Calculated properties

At the PBEsol level, GaAl2WTiHf [P2/m] (superlattice, 2/2 stacking) shows a mean atomic volume of 16.4 Å³ per atom.